First-principles data

When PbTiO3 (Amm2) is calculated with PBE, the calculated E_gap is 2.2 eV.

We ran PBEsol on L12 Au3Pd and found that its calculated E_gap is 0.0 eV.

We ran PBEsol on a two-dimensional crystal of BN and found that its calculated E_gap is 4.6 eV.

We ran PBEsol on Ti2NbW3Al10 (P4mm) and found that its calculated E_gap is 0.0 eV.

When Hg3SeTe2 (I-4m2) (keeping the Cd3SeTe2 lattice) is calculated with HSE06, the calculated E_gap is 0.0 eV.

We ran r2SCAN on Te2MoO9 (P4/mmm) and found that its calculated E_gap is 0.0 eV.

We ran HSE06@PBE on CsPbCl3 (Pnma) and found that its calculated E_gap is 4.1 eV.

We ran GLLB-SC on CuPt-ordered InGaP2 (at 1.5 GPa) and found that its calculated E_gap is 1.6 eV. Experimentally, InGaP2 (R3m) at ambient pressure has a band gap of 1.8 eV (spontaneously ordered sample, approximate value).

When Sn3Se4Te2 (P-3m1) is calculated with HSE06, the calculated E_gap is 0.0 eV.

When Ga3AlPAs3 (Cm) is calculated with AM05, the calculated E_gap is 0.9 eV.

When Ru9Pt (P-6m2) ((10-10) in-plane biaxial strain of -1.5%, no out-of-plane cell relaxation) is calculated with r2SCAN, the calculated E_gap is 0.0 eV.

We ran PBE+D3(BJ) on Ga3AlB2P6 (Cm) and found that its calculated E_gap is 0.9 eV.